Calculated properties

hybrid DFT (HSE06) predicts that the (Si(Al) + Ti(Al)) complex in AlN (most favourable atomic arrangement for each defect charge) (remark: not checked against measurements) has an ε(+1/0) − E_VBM at ΔV/V = -1.5% (hydrostatic) of 4.402 eV, an ε(+1/0) − E_VBM at ΔV/V = +1.5% (hydrostatic) of 4.320 eV, a CTL (+1/0) referenced to the valence band edge, -2% in-plane biaxial strain on (001) of 4.666 eV, a CTL (+1/0) referenced to the valence band edge, +2% in-plane biaxial strain on (001) of 4.053 eV, a (+1/0) charge transition level above the VBM at -1% strain under uniaxial stress along [100], most favorable defect orientation of 4.424 eV and a (+1/0) charge transition level above the VBM at +1% strain under uniaxial stress along [100], most favorable defect orientation of 4.303 eV.

hybrid DFT (HSE06) predicts that the (Cl(O) + F(O)) complex in corundum (Al2O3) (most favourable atomic arrangement for each defect charge) (remark: the pair may not be bound; its two charges lie on unlike sites or axes; not checked against measurements) has an ε(+2/0) − E_VBM at ΔV/V = -1.5% (hydrostatic) of 6.869 eV, an ε(+2/0) − E_VBM at ΔV/V = +1.5% (hydrostatic) of 6.793 eV, a CTL (+2/0) referenced to the valence band edge, -2% in-plane biaxial strain on (001) of 7.022 eV, a CTL (+2/0) referenced to the valence band edge, +2% in-plane biaxial strain on (001) of 6.405 eV, a (+2/0) charge transition level above the VBM at -1% strain under uniaxial stress along [100], most favorable defect orientation of 6.844 eV and a (+2/0) charge transition level above the VBM at +1% strain under uniaxial stress along [100], most favorable defect orientation of 6.742 eV.